At the PBEsol+DMFT level, Co substituting for Fe in FePd5Sb in P4/mmm (1 in 4) shows a largest lasting moment of a d shell in the paramagnet of 3.005 μB and a largest instantaneous moment of a d shell of 3.100 μB.

At the HSE06 level, Cu1 Pt2 in R-3m shows a density of states within about 0.2 eV of the Fermi level of 0.597 states/eV per atom and a mean Fermi velocity of 7.293 10⁵ m/s.

According to WC, Al4 Fe1 Mn3 in P4/mmm has a density of states within about 0.4 eV of the Fermi level of 0.833 states/eV per atom, a spin polarisation near the Fermi level of -40.57 % and a largest spin moment on one atom of 2.030 μB.

According to r2SCAN+D3(BJ)-ATM, the (101) surface of RbCaF3 in P4/mbm (14.5 Å film) has an ionization potential of 7.88 eV.

According to r2SCAN, Cd2 K2 O4 Sr1 in C2/m has a lattice constant a of 12.59 Å, a lattice constant b of 3.729 Å and a lattice constant c of 8.999 Å.

At the GAM level, Au substituting for Pt in L12 CrPt3 in Pm-3m (1 in 24) (remark: doubtful: it includes the strain energy of another functional's geometry) shows a substitution energy of 0.56 eV.

According to LDA, a substitutional Se impurity at the O site (5-fold site) in magnesium metavanadate (MgV2O6) in C2/m (1 of 36 replaced) (remark: doubtful: it includes the strain energy of another functional's geometry) has a substitution energy of 4.39 eV.

At the PBEsol level, a neutral As vacancy (4-fold site) in CsZn4As3 in P4/mmm (32-atom cell) shows a density of states within about 0.4 eV of the Fermi level of 0.145 states/eV per atom.

At the vdW-DF-C09 level, a (11-20)-oriented As2 Au1 Ba2 Cu1 surface in P-6m2 (t_film = 4.4 Å) shows a calculated smallest direct gap of 1.065 eV.

At the MACE-MPA-0 (machine-learned potential) level, La1 Pd1 in P2_1/m shows a volume of 26.0 Å³/atom.

At the PBEsol level, a (0 1 0)-oriented Ga1 In2 Mg3 surface in Cmmm (t_film = 20.4 Å) shows a density of states within about 0.2 eV of the Fermi level of 0.458 states/eV per atom.

At the MACE-MPA-0 (machine-learned potential) level, a neutral K vacancy (next to 4 F and 2 H) in K3H2F in I4/mmm (30-atom cell, from the pure elements) shows a formation energy of 1.17 eV.

At the PET-MAD-S 1.6+D3(BJ) (machine-learned potential) level, a (1 0 0)-oriented ordered Ga0.2Al0.8As0.8Sb0.2 surface in I-4m2 (t_film = 8.2 Å) shows a surface energy of 0.88 J/m2.

According to r2SCAN, a (0 0 1)-oriented La1 O3 surface in Cmcm (t_film = 6.2 Å) has a surface energy of 0.82 J/m2.

According to PBEsol, Bi3 Mg2 P1 Sr4 in Cm has a volume of 32.8 Å³/atom.

According to r2SCAN, C3 N1 Ti3 V1 in R3m has a lattice constant a of 3.013 Å and a lattice constant c of 29.42 Å.

Measurements on Se (P3121) find a mean surface energy of 0.291 J/m² (sessile drop). According to WC, the (1 1 1) surface of selenium (Se) in Pm-3m (t_film = 9.7 Å) has a surface energy of 0.34 J/m2.

At the PBEsol level, Ga1 In2 P1 Sb2 in I-4m2 shows a calculated band gap of 0.00 eV.

According to r2SCAN, a neutral Ta monovacancy in Mo1 Ta1 W2 in Fm-3m (periodic cell with 32 atoms) has a density of states within about 0.4 eV of the Fermi level of 0.553 states/eV per atom.

At the HSE06 level, HfNb2VO8 in Cmmm shows a largest spin moment on one atom of 1.671 μB.

According to r2SCAN, Mo1 Ta2 in P-3m1 has a density of states within about 0.4 eV of the Fermi level of 0.947 states/eV per atom.

At the PET-OMat-S (machine-learned potential) level, a (11-20)-oriented Al1 Cu2 Ni1 surface in R3m (t_film = 5.2 Å) shows a surface energy of 1.53 J/m2.

At the LDA level, a neutral O monovacancy in Al1 O2 S1 Y1 in P4mm (40-atom simulation cell, with respect to the elemental phases) (remark: doubtful: it includes the strain energy of another functional's geometry) shows a formation energy of 6.65 eV.

According to vdW-DF2, a substitutional As impurity at the S site (site 3 of 3) in a sheet of indium(III) sulfide (In2S3) (1 of 12 replaced) (remark: doubtful) has an ionization potential of 6.16 eV.